Computed values

Calculations on the reaction Ta(NMe2)5 → C10H29N5Ta* + H* (by C-H scission; Ta(NMe2)5 = pentakis(dimethylamido)tantalum) at a full inhibitor layer of (dimethylamino)trimethylsilane (bound by SiMe3(NMe2) → SiC5H14N* + ½ H2; 1.9 per nm²), less one molecule per cell, on clean (0001) facet of Ru (1.57 nm² of surface per supercell) with r2SCAN+rVV10 yield a transition-state C–H distance (reacting atoms) of 1.69 Å, a transition-state H–Ru distance (reacting atoms) of 1.93 Å and a transition-state C–Ru distance (reacting atoms) of 3.08 Å.